First-principles data

PBEsol+DMFT predicts that Ni3Cu (P4/mmm) has a largest lasting moment of a d shell in the paramagnet of 0.312 μB, a largest instantaneous moment of a d shell of 1.026 μB and a mass enhancement of the quasiparticles of 2.229.